Computed values

compound; system; theory; remark; result
Sc-terminated ScSi(010) with one Si atom 2.1 Å below the surface replaced by Cu; axes c < a < b; r2SCAN+rVV10 on rescaled rev-vdW-DF2 geometries; "the same calculation in rev-vdW-DF2 missed its lab check on pure metals; run without spin, though it may be magnetic"; substitution energy (Cu taken from solid Cu, Si returned to solid Si) 1.06 eV
substitutional Mg at the Rh site 2.3 Å below the Al/Rh-terminated RhAl(110) surface; -; rev-vdW-DF2; this method missed its lab check on pure metals; "substitution energy (Mg taken from solid Mg, Rh returned to solid Rh) 1.91 eV; segregation energy (from the like site 4.3 Å deep, negative if this site is favored) -0.79 eV"
Ge in place of one Mo atom 4.6 Å below the Si-terminated hexagonal MoSi2(10-11) surface; -; BEEF-vdW on rescaled rev-vdW-DF2 geometries; the same calculation in rev-vdW-DF2 missed its lab check on pure metals; substitution energy (Ge taken from solid Ge, Mo returned to solid Mo) 4.75 eV
substitutional Cl at the Si site 4.4 Å below the Co/Si-terminated CoSi(100) surface; -; BEEF-vdW on rescaled rev-vdW-DF2 geometries; "the same calculation in rev-vdW-DF2 missed its lab check on pure metals; the clean slab may be magnetic; run without spin, though it may be magnetic"; substitution energy (Cl taken from gaseous HCl minus ½ H2, Si returned to solid Si) 5.22 eV
nitrogen incorporated substitutionally at one site in the highest atomic plane of the stepped molybdenum (321) surface; N displaced from the lattice site after relaxation; BEEF-vdW on rescaled rev-vdW-DF2 geometries; "the same calculation in rev-vdW-DF2 missed its lab check on pure metals; metastable, as the impurity lies lower away from the site"; "substitution energy (N taken from gaseous NH3 minus 3/2 H2, Mo returned to solid Mo) -0.27 eV; segregation energy (from the like site 4.0 Å deep, negative if this site is favored) -2.87 eV"
single Cu-for-Si substitution in the top atomic layer of the Si-terminated (112) facet of tetragonal-phase WSi2; -; RPBE on rescaled rev-vdW-DF2 geometries; the same calculation in rev-vdW-DF2 missed its lab check on pure metals; "substitution energy (Cu taken from solid Cu, Si returned to solid Si) 0.44 eV; segregation energy (from the like site 4.4 Å deep, negative if this site is favored) -1.11 eV"
Hf in place of one Pd atom 3.9 Å below the Pd(100) surface; -; rev-vdW-DF2; this method missed its lab check on pure metals; substitution energy (Hf taken from solid Hf, Pd returned to solid Pd) -4.16 eV
single O-for-Al substitution 4.2 Å under the mixed Al–Ru termination of RuAl(110); O displaced from the lattice site after relaxation; rev-vdW-DF2; this method missed its lab check on pure metals; substitution energy (O taken from gaseous H2O minus H2, Al returned to solid Al) 4.54 eV
Ir_Zr in a-Zr41Si11N48; averaged over the different sites; PBEsol on r2SCAN geometries; "not checked against measurements; a learned potential made the glass"; substitution energy (against bulk Ir and bulk Zr) 4.13 eV
Ga in place of one Cu atom 1.2 Å below the Cu(110) surface; -; rev-vdW-DF2; this method missed its lab check on pure metals; "substitution energy (Ga taken from gaseous GaH3 minus 3/2 H2, Cu returned to solid Cu) -1.98 eV; segregation energy (from the like site 3.7 Å deep, negative if this site is favored) -0.15 eV"
C substituting for one Si atom at a depth of 1.9 Å in Si-terminated NbSi2(10-12); C displaced from the lattice site after relaxation; rev-vdW-DF2; this method missed its lab check on pure metals; "substitution energy (C taken from gaseous CH4 minus 2 H2, Si returned to solid Si) 3.14 eV; segregation energy (from the like site 4.1 Å deep, negative if this site is favored) -1.03 eV"
one fluorine atom replacing aluminum in the uppermost plane of the aluminum-terminated (001) face of theta-CuAl2; F displaced from the lattice site after relaxation; BEEF-vdW on rescaled rev-vdW-DF2 geometries; "the same calculation in rev-vdW-DF2 missed its lab check on pure metals; metastable, as the impurity lies lower away from the site"; "substitution energy (F taken from gaseous HF minus ½ H2, Al returned to solid Al) -1.45 eV; segregation energy (from the like site 4.7 Å deep, negative if this site is favored) -1.77 eV"
Sb replacing one Ni atom in the topmost atomic layer of the Ni-terminated (100) surface of δ-Ni2Si; crystal axes b, a, c in order of increasing length; BEEF-vdW on rescaled rev-vdW-DF2 geometries; "the same calculation in rev-vdW-DF2 missed its lab check on pure metals; the clean slab may be magnetic"; substitution energy (Sb taken from gaseous SbH3 minus 3/2 H2, Ni returned to ferromagnetic solid Ni) -1.76 eV
one Ag atom replacing one Si atom 4.4 Å under the Si-terminated (111) face of TiSi2 in the C54 structure; c > b > a cell setting; r2SCAN+rVV10 on rescaled rev-vdW-DF2 geometries; "the same calculation in rev-vdW-DF2 missed its lab check on pure metals; the clean surface is partly reconstructed"; substitution energy (Ag taken from solid Ag, Si returned to solid Si) 2.04 eV
single Pt-for-Ni substitution 0.5 Å under the mixed Ni–Si termination of NiSi(111); crystal axes b, a, c in order of increasing length; RPBE on rescaled rev-vdW-DF2 geometries; the same calculation in rev-vdW-DF2 missed its lab check on pure metals; "substitution energy (Pt taken from solid Pt, Ni returned to ferromagnetic solid Ni) -0.60 eV; segregation energy (from the like site 4.0 Å deep, negative if this site is favored) -0.34 eV"
Si-terminated IrSi(011) with one Ir atom 0.6 Å below the surface replaced by C; shortest axis b, longest axis c, carbon relaxes out of the lattice site; RPBE on rescaled rev-vdW-DF2 geometries; the same calculation in rev-vdW-DF2 missed its lab check on pure metals; substitution energy (C taken from gaseous CH4 minus 2 H2, Ir returned to solid Ir) 4.29 eV
Ti in place of one Rh atom 3.3 Å below the Si-terminated MnP-type RhSi(011) surface; axes b < a < c; RPBE on rescaled rev-vdW-DF2 geometries; the same calculation in rev-vdW-DF2 missed its lab check on pure metals; substitution energy (Ti taken from solid Ti, Rh returned to solid Rh) 0.86 eV
substitutional Cl at a site 2.2 Å below the Ir(111) surface; -; rev-vdW-DF2; this method missed its lab check on pure metals; "substitution energy (Cl taken from gaseous HCl minus ½ H2, Ir returned to solid Ir) 4.47 eV; segregation energy (from the like site 4.4 Å deep, negative if this site is favored) -0.36 eV"
Pt-doped stepped Rh(211) (one dopant atom on the Rh site 0.7 Å below the surface); -; BEEF-vdW on rescaled rev-vdW-DF2 geometries; the same calculation in rev-vdW-DF2 missed its lab check on pure metals; "substitution energy (Pt taken from solid Pt, Rh returned to solid Rh) -0.32 eV; segregation energy (from the like site 4.5 Å deep, negative if this site is favored) -0.28 eV"
substitutional Ge at the Si site 1.9 Å below the Co/Si-terminated CoSi2(110) surface; -; r2SCAN+rVV10 on rescaled rev-vdW-DF2 geometries; the same calculation in rev-vdW-DF2 missed its lab check on pure metals; "substitution energy (Ge taken from solid Ge, Si returned to solid Si) 0.74 eV; segregation energy (from the like site 3.8 Å deep, negative if this site is favored) 0.02 eV"
substitutional Pt at the Ir site 0.3 Å below the Al/Ir-terminated IrAl(110) surface; -; r2SCAN+rVV10 on rescaled rev-vdW-DF2 geometries; the same calculation in rev-vdW-DF2 missed its lab check on pure metals; "substitution energy (Pt taken from solid Pt, Ir returned to solid Ir) -0.64 eV; segregation energy (from the like site 4.4 Å deep, negative if this site is favored) -0.94 eV"
W substituting for one Al atom at a depth of 4.0 Å in Al-terminated Al3Ti(110); -; BEEF-vdW on rescaled rev-vdW-DF2 geometries; the same calculation in rev-vdW-DF2 missed its lab check on pure metals; substitution energy (W taken from solid W, Al returned to solid Al) 1.11 eV
substitutional Ti at a site 2.1 Å below the Ru(0001) surface; -; rev-vdW-DF2; this method missed its lab check on pure metals; "substitution energy (Ti taken from solid Ti, Ru returned to solid Ru) -1.50 eV; segregation energy (from the like site 4.2 Å deep, negative if this site is favored) -0.53 eV"
W substituting for one Si atom at a depth of 3.0 Å in Si-terminated NiSi2(111); W displaced from the lattice site after relaxation; r2SCAN+rVV10 on rescaled rev-vdW-DF2 geometries; the same calculation in rev-vdW-DF2 missed its lab check on pure metals; "substitution energy (W taken from solid W, Si returned to solid Si) 1.91 eV; segregation energy (from the like site 4.6 Å deep, negative if this site is favored) 0.09 eV"